Simulation summary

RPBE//r²SCAN+rVV10 gives the reaction SiCl2(g) + H* → SiHCl2* (insertion in a surface bond) at a surface Si atom on Si(110) surface with H termination (A = 1.25 nm² per surface cell) (remark: not checked against measurements) an activation barrier relative to the adsorbed state of 0.73 eV, an E_TS − E(separated reactants) of 0.81 eV, an energy barrier of the reverse step of 1.81 eV and an overall energy barrier (largest rise from any state to a later one) of 0.81 eV.